Calculations on N4 Sc1 Ti3 [Pm-3m] (spin-orbit: if heavy) with phonons alone in r²SCAN, at 300 K yield a resistivity due to electron-phonon scattering at room temperature of 18.78 μΩ cm and an electron MFP at room temperature (r²SCAN, incl. SOC correction if any) of 4.2 nm.